The B(1s) photoemission peak of Cr3B4 in Immm (reference: ZrB2, in space group 191) was studied in r2SCAN, where its binding energy with respect to EF equals 187.57 eV, its XPS chemical shift equals -0.33 eV, its initial-state contribution to the core-level shift equals -0.21 eV and its final-state relaxation component of ΔBE equals -0.12 eV.
Within r2SCAN, the Pt(4f) photoemission peak of Pt3NiSi4 in P21/m (reference: platinum, in space group 225) is found to have a binding energy with respect to EF of 73.12 eV, a XPS chemical shift of 2.05 eV, an initial-state contribution to the core-level shift of 1.32 eV and a final-state relaxation component of ΔBE of 0.73 eV.
Within HSE06, the W 4f7/2 core level of TaW in Fd-3m is found to have a binding energy with respect to EF of 30.39 eV.
Within r2SCAN, the Pd(3d) photoemission peak of Pd5Y3 in Cmcm (reference: palladium, in space group 225) is found to have a binding energy with respect to EF of 336.44 eV, a XPS chemical shift of 1.36 eV, an initial-state contribution to the core-level shift of 0.66 eV and a final-state relaxation component of ΔBE of 0.70 eV.
Within r2SCAN, the Au(4f) photoemission peak of Al7Au3Lu in R-3c (reference: gold, in space group 225) is found to have a binding energy with respect to EF of 85.83 eV, a XPS chemical shift of 1.83 eV, an initial-state contribution to the core-level shift of 1.84 eV and a final-state relaxation component of ΔBE of -0.01 eV.
The Ta(4f) photoemission peak of C11b Ni2Ta (reference: tantalum, in space group 229) was studied in r2SCAN, where its binding energy with respect to EF equals 22.88 eV, its XPS chemical shift equals 1.28 eV, its initial-state contribution to the core-level shift equals 1.13 eV and its final-state relaxation component of ΔBE equals 0.15 eV.
Within r2SCAN, the Ge 3d core level of SrAl2Ge2 in P-3m1 (reference: germanium, in space group 227) is found to have a binding energy with respect to EF of 28.54 eV, a XPS chemical shift of -0.82 eV, an initial-state contribution to the core-level shift of -0.83 eV and a final-state relaxation component of ΔBE of 0.01 eV.
Within r2SCAN, the Ir(4f) photoemission peak of IrYSi in Pnma (reference: iridium, in space group 225) is found to have a binding energy with respect to EF of 60.22 eV, a XPS chemical shift of -0.58 eV, an initial-state contribution to the core-level shift of -0.87 eV and a final-state relaxation component of ΔBE of 0.29 eV.
The C(1s) photoemission peak of Ti2CN in P4/mmm (reference: graphite, in space group 194) was studied in r2SCAN, where its binding energy with respect to EF equals 281.88 eV, its XPS chemical shift equals -2.52 eV, its initial-state contribution to the core-level shift equals -1.16 eV and its final-state relaxation component of ΔBE equals -1.36 eV.
Within HSE06, the Y(3d5/2) photoemission peak of CrB-type YGe is found to have a binding energy with respect to EF of 154.89 eV.
The Ru(3d) photoemission peak of B2 RuSi (reference: ruthenium, in space group 194) was studied in r2SCAN, where its binding energy with respect to EF equals 280.30 eV, its XPS chemical shift equals 0.30 eV, its initial-state contribution to the core-level shift equals -0.05 eV and its final-state relaxation component of ΔBE equals 0.35 eV.
The Ti(2p) photoemission peak of TaTiN2 in P4/mmm (reference: titanium, in space group 194) was studied in r2SCAN, where its binding energy with respect to EF equals 454.63 eV, its XPS chemical shift equals 0.83 eV, its initial-state contribution to the core-level shift equals 1.09 eV and its final-state relaxation component of ΔBE equals -0.25 eV.
Within r2SCAN, the N(1s) photoemission peak of Ta3SiN4 in Pm-3m (reference: TiN, in space group 225) is found to have a binding energy with respect to EF of 398.37 eV, a XPS chemical shift of 1.20 eV, an initial-state contribution to the core-level shift of 1.18 eV and a final-state relaxation component of ΔBE of 0.03 eV.
The Te 3d core level of Nb5Te4 in I4/m (reference: NiTe2, in space group 164) was studied in r2SCAN, where its binding energy with respect to EF equals 573.49 eV, its XPS chemical shift equals 0.87 eV, its initial-state contribution to the core-level shift equals 0.34 eV and its final-state relaxation component of ΔBE equals 0.53 eV.
Within r2SCAN, the Cu(2p) photoemission peak of SnHgCu2S4 in I-42m (reference: copper, in space group 225) is found to have a binding energy with respect to EF of 932.10 eV, a XPS chemical shift of -0.60 eV, an initial-state contribution to the core-level shift of -1.23 eV and a final-state relaxation component of ΔBE of 0.64 eV.
Within r2SCAN, the B(1s) photoemission peak of Ni2B in I4/mcm (reference: ZrB2, in space group 191) is found to have a binding energy with respect to EF of 188.46 eV, a XPS chemical shift of 0.56 eV, an initial-state contribution to the core-level shift of 0.84 eV and a final-state relaxation component of ΔBE of -0.28 eV.
Within r2SCAN, the Al(2p) photoemission peak of 211 MAX phase AlCr2C (reference: aluminium, in space group 225) is found to have a binding energy with respect to EF of 72.24 eV, a XPS chemical shift of -0.46 eV, an initial-state contribution to the core-level shift of -0.75 eV and a final-state relaxation component of ΔBE of 0.29 eV.
The Pd(3d) photoemission peak of L10 PdFe in P4/mmm (reference: palladium, in space group 225) was studied in r2SCAN, where its binding energy with respect to EF equals 336.40 eV, its XPS chemical shift equals 1.32 eV, its initial-state contribution to the core-level shift equals 0.86 eV and its final-state relaxation component of ΔBE equals 0.46 eV.
The Ge 3d core level of Ti4GeSi7 in P-1 (reference: germanium, in space group 227) was studied in r2SCAN, where its binding energy with respect to EF equals 29.13 eV, its XPS chemical shift equals -0.23 eV, its initial-state contribution to the core-level shift equals 0.03 eV and its final-state relaxation component of ΔBE equals -0.27 eV.
The O(1s) photoemission peak of Zr3O in R-3c (reference: IrO2, in space group 136) was studied in r2SCAN, where its binding energy with respect to EF equals 531.72 eV, its XPS chemical shift equals 1.72 eV, its initial-state contribution to the core-level shift equals 1.15 eV and its final-state relaxation component of ΔBE equals 0.58 eV.
Within r2SCAN, the Ta(4f) photoemission peak of Ta5Ba3O15 in P4/mbm (reference: tantalum, in space group 229) is found to have a binding energy with respect to EF of 25.21 eV, a XPS chemical shift of 3.61 eV, an initial-state contribution to the core-level shift of 3.44 eV and a final-state relaxation component of ΔBE of 0.18 eV.
The O 1s core level of BiTi8O7 in Cmmm (reference: IrO2, in space group 136) was studied in r2SCAN, where its binding energy with respect to EF equals 531.29 eV, its XPS chemical shift equals 1.29 eV, its initial-state contribution to the core-level shift equals 0.72 eV and its final-state relaxation component of ΔBE equals 0.57 eV.
Within r2SCAN, the Ga(2p) photoemission peak of GaZr4N2 in Cmcm (reference: gallium, in space group 64) is found to have a binding energy with respect to EF of 1115.76 eV, a XPS chemical shift of -0.64 eV, an initial-state contribution to the core-level shift of -0.44 eV and a final-state relaxation component of ΔBE of -0.20 eV.
The Ta(4f) photoemission peak of TaB in Cmcm (reference: tantalum, in space group 229) was studied in r2SCAN, where its binding energy with respect to EF equals 22.67 eV, its XPS chemical shift equals 1.07 eV, its initial-state contribution to the core-level shift equals 0.78 eV and its final-state relaxation component of ΔBE equals 0.29 eV.